Calculated properties

Crystal; Space group; System; Method; Remark; Result
amorphous indium-gallium oxide (1:5 In:Ga); -; "Ga atom (neighbours O at 1.85, 1.85, 1.87 and 1.87 Å; nearest metal Ga at 3.07 Å; 2.13 Å from the defect) at an O vacancy (charge +2; the missing O was bonded to 3 Ga; nearest metals Ga at 1.6 Å, Ga at 2.0 Å, Ga at 2.1 Å, In at 2.9 Å and Ga at 3.6 Å)"; r2SCAN ΔSCF; "not checked against measurements; a learned potential made the glass; without the cell's charged background, about 0.2 eV higher per unit of positive charge"; Ga 2p BE shift vs. mean Ga BE of the defect-free film 0.88 eV
ZnEt2 adsorbed on Ge(111), with one H on each top Ge atom; -; coverage 0.80 per nm², intact; HSE06-D3//r2SCAN+rVV10; not checked against measurements; adsorption energy E_ads (negative = exothermic) -0.54 eV
amorphous indium-zinc oxide (5:1 In:Zn); -; O atom (bonded to 3 In and 1 Zn at 2.07 to 2.25 Å), defect-free, quenched sample 7; LAK on r2SCAN geometries; "such values missed their lab check; a learned potential made the glass"; C_Q (e²qQ/h) of ¹⁷O 1.49 MHz
amorphous In-Ga-Zn oxide (In:Ga:Zn = 1:3:6); -; "Zn atom (bonded to 4 O; 1.98 Å from the defect) at an O vacancy (charge +2; the missing O was bonded to 1 In and 3 Zn; nearest metals Zn at 2.0 Å, Zn at 2.0 Å, In at 2.4 Å, Zn at 2.5 Å and Zn at 2.9 Å)"; DFT (r2SCAN); "such values missed their lab check; a learned potential made the glass"; "⁶⁷Zn quadrupole coupling constant (C_Q) 26.3 MHz; asymmetry ηQ of the quadrupole coupling tensor 0.21"
gaseous CoCp(PF3); -; name: (cyclopentadienyl)(trifluorophosphine)cobalt; binary-encounter-Bethe (BEB) theory on G0W0 levels//ωB97X-D3(BJ); not checked against measurements; "50 eV total electron ionisation (EI) cross-section 19.1 Å²; 70 eV total electron ionisation (EI) cross-section 21.1 Å²; 100 eV total electron ionisation (EI) cross-section 21.5 Å²; 200 eV total electron ionisation (EI) cross-section 18.5 Å²; 500 eV total electron ionisation (EI) cross-section 11.8 Å²; 1000 eV total electron ionisation (EI) cross-section 7.41 Å²"
CHCCHCHCCH2C* → CHCCHCHC* + CH2C* on Ir(100); -; -; r2SCAN+rVV10//rev-vdW-DF2; not checked against measurements; reaction energy at infinite separation of the adsorbed species 0.15 eV
(101) surface of α-cristobalite SiO2 with 4.9 Q³ silanols/nm²; -; "band of the C-C stretch of CH3 bonded to C (mixed with the symmetric N-C stretch of CH2 bonded to C and N; rock of CH3 bonded to C; the higher in wavenumber of 2 such; 5 modes per cell) at the reacting site after the step O-H* + Hf(NEt2)4 → O-Hf(NEt2)3* + HNEt2, 1.6 nm² cell"; r2SCAN+rVV10; the product may have lower forms; "mean bond distance of the stretching bonds 1.524 Å; Cartesian interatomic force constant along the bond 17.9 eV/Å²; fraction of the band's vibrational character from the assigned motion 44 %"
ordered Hf0.5Zr0.5O2; Pc; tungsten-hydrogen pair (W_{Hf}–H_{i}), net spin 1 μB at charge 0 and 2 μB at charge -1, in a metastable form at charge 0; HISS; such values missed their lab check; luminescence band width at 0 K for capture of an electron by the defect with charge 0 0.59 eV
amorphous InGaZnO_x (In/Ga/Zn molar ratio 1/3/2); -; "Ga atom (bonded to 4 O; 3.70 Å from the defect) at an O vacancy (charge 0; the missing O was bonded to 1 In and 2 Zn; nearest metals Zn at 1.8 Å, In at 1.8 Å, Zn at 1.8 Å, In at 3.4 Å and In at 3.4 Å)"; LAK on r2SCAN geometries; "such values missed their lab check; a learned potential made the glass"; ⁷¹Ga quadrupolar coupling constant C_Q 26.9 MHz
perovskite SrZrO3 with 2 Gd substituting for Sr and 1 Sr vacancy per 8 formula units; -; lowest arrangement found, stress-free, space group Pm, pseudocubic axes a ≤ b ≤ c, single domain at 0 K and fixed strain; r2SCAN+rVV10 with PBEsol's Born charges and ε∞; this method missed its lab check; "avg. static dielectric constant κ 28.6; a-axis static dielectric constant 31.6; b-axis static dielectric constant 27.8; static dielectric tensor component εcc 26.5"
amorphous InGaZnO_x (In/Ga/Zn molar ratio 2/1/1); -; "O atom (bonded to 3 In and 1 Ga; 2.93 Å from the defect) at interstitial H (charge -1; as H on metal; nearest metals In at 1.8 Å, In at 2.1 Å, In at 2.8 Å, Ga at 3.1 Å and In at 3.2 Å)"; LAK on r2SCAN geometries; "such values missed their lab check; a learned potential made the glass; usually not the lowest form at this charge"; C_Q (e²qQ/h) of ¹⁷O -1.93 MHz
Mo; Im-3m; ordered alloy with Mn on 1 of 16 Mo sites, neutral Mo15Mn cell of symmetry Pm-3m, in tension along [100], other stresses relaxed; DFT (r2SCAN); -; "relative change in volume ΔV/V0 under 13.4% tensile strain 5.2 %; relative change in volume ΔV/V0 under 15% tensile strain 5.4 %; relative change in volume ΔV/V0 under 17.5% tensile strain 5.3 %"
reaction of NH2OH with GeH4 in water to give GeH3(ONH2) and H2; -; undissociated molecules at 1 mol/L in pure water, no explicit solvent; r2SCAN-D4/SMD//B3LYP-D4; checked against only a few measurements; ΔG of reaction (25 °C) 4.6 kJ mol⁻¹
unfunctionalized (0001) face of hexagonal La2O3; -; C atom (bonded to O and 2 C) of intact adsorbed hexafluoroacetylacetone (enol), coverage 0.83 per nm²; r2SCAN ΔSCF on r2SCAN+rVV10 geometries; "not checked against measurements; a little less sure, as it converged slowly"; "C 1s binding energy shift relative to C bonded to O and 2 C in gas-phase Hhfac (heavy-atom neighbors at 1.31, 1.36 and 1.52 Å) -2.75 eV; final-state (screening) part of the C 1s shift (relative to C bonded to O and 2 C in gaseous Hhfac, 1.31, 1.36 and 1.52 Å from its heavy neighbours) -1.17 eV"
amorphous gallium-zinc oxide (1:5 Ga:Zn); -; "O atom (bonded to 1 Ga and 3 Zn; 3.08 Å from the defect) at an O vacancy (charge 0; the missing O was bonded to 4 Zn; nearest metals Zn at 1.5 Å, Zn at 1.8 Å, Zn at 1.9 Å, Zn at 2.5 Å and Zn at 3.3 Å)"; LAK on r2SCAN geometries; "such values missed their lab check; a learned potential made the glass"; C_Q (e²qQ/h) of ¹⁷O -2.88 MHz
InN (space group P6_3mc) doped with 8.9×10²⁰ cm⁻³ of Ge replacing 2.78% of the In atoms; -; periodic array of neutral dopants, at the undoped r2SCAN lattice, no spin-orbit coupling; HSE06 on r2SCAN geometries; not checked against measurements; "VBM shift upon doping, with host-core alignment -0.032 eV; spectral weight retained by the valence band edge 94 %; VBM weight on Ge 0.2 %; change in CBM energy due to doping, with the host atom cores as reference -0.142 eV; spectral weight PKm(k) of the conduction band edge state 98 %; Ge character at the bottom of the conduction band 1.5 %"
amorphous In-Ga-Zn oxide (In:Ga:Zn = 3:1:1); -; O atom (bonded to 4 In at 2.17 to 2.27 Å), defect-free, quenched sample 6; LAK on r2SCAN geometries; "such values missed their lab check; a learned potential made the glass"; C_Q (e²qQ/h) of ¹⁷O -2.20 MHz
hexagonal WC; P-6m2; WC-type structure, under a constant hydrostatic pressure of 4 GPa, in tension along [0001], other stresses relaxed, stress and strain counted from the hydrostatic state; DFT (r2SCAN); -; "true stress at 1% elongation 9.44 GPa; true stress at 2.5% elongation 22.7 GPa; true stress at 5% elongation 42.4 GPa; true stress at 7.5% elongation 59.3 GPa; true stress at 10% elongation 73.8 GPa; true stress at 12.5% elongation 86.0 GPa"
cubic In2O3; -; nitrogen-hydrogen pair (N_{O}–H_{i}), net spin 1 μB at charge +3 and 0 μB at charge +2, in a metastable form at charge +3; hybrid DFT (HSE06); "it has rearranged away from the named sites; one charge is never the lowest (negative U); the pair isn't bound at some charges; one vibration describes it poorly; such values missed their lab check"; "Huang–Rhys factor on the q = +3 potential energy surface, starting from the q = +2 structure 46; 1D effective phonon energy ħΩ, charge +3, +3/+2 CCD 22 meV; Huang–Rhys factor on the q = +2 potential energy surface, starting from the q = +3 structure 45; 1D effective phonon energy ħΩ, charge +2, +3/+2 CCD 27 meV; luminescence band width at 0 K for capture of an electron by the defect with charge +3 0.45 eV"
Cl transfer from adsorbed MoCl4 to the Mo/Si-terminated tetragonal MoSi2(110) surface to give MoCl3* and Cl*; -; -; r2SCAN+rVV10//rev-vdW-DF2; this method puts whole depositions too far uphill; reaction energy at infinite separation of the adsorbed species 0.32 eV
hexagonal Ti3SiC2; P63/mmc; neutral missing titanium atom (VTi), the lowest of the inequivalent Ti sites, reconstructed, with one Si atom moved from its own site to a site of Ti, removed Ti referred to the pure element; r2SCAN+rVV10 on rescaled r2SCAN geometries; not checked against measurements; energy of formation 5.1 eV
amorphous indium-zinc oxide (2:1 In:Zn); -; "O atom (bonded to 4 In; 3.06 Å from the defect) at an O vacancy holding two H (charge 0; as two H on metals; the missing O was bonded to 3 In and 1 Zn; nearest metals In at 2.0 Å, In at 2.1 Å, In at 2.4 Å, Zn at 2.7 Å and In at 3.3 Å)"; HSE06 on r2SCAN geometries; "such values missed their lab check; a learned potential made the glass; the sign means little, as η is near 1"; C_Q (e²qQ/h) of ¹⁷O 1.07 MHz
bare Ni(111) substrate; -; ordered monolayer of the thiol C18H38S (R-SH → RS* + ½ H2, R = octadecyl), 5.5 molecules per nm², 2 per cell; rev-vdW-DF2; -; "number of gauche dihedrals in the tail chains 0 per cell; mean number of adsorbate–substrate bonds 3 per molecule; avg. bond length, adsorbate S to substrate Ni 2.29 Å"
amorphous gallium-zinc oxide (1:2 Ga:Zn); -; "O atom (neighbours Ga at 1.89 Å (which has 5 O), Ga at 1.93 Å (5 O), Zn at 1.95 Å (4 O), Zn at 2.38 Å (4 O); 3.98 Å from the defect) at an O vacancy holding two H (charge 0; as two H on metals; the missing O was bonded to 2 Ga and 1 Zn; nearest metals Zn at 1.7 Å, Ga at 2.3 Å, Ga at 2.3 Å, Zn at 3.4 Å and Ga at 3.4 Å)"; DFT (r2SCAN); "not checked against measurements; a learned potential made the glass; with the core hole its sign may differ"; "O 1s binding energy shift in the initial-state approximation, relative to the O mean in the pristine film 0.18 eV; change in the atom's initial-state O 1s binding energy on introducing the defect 0.41 eV"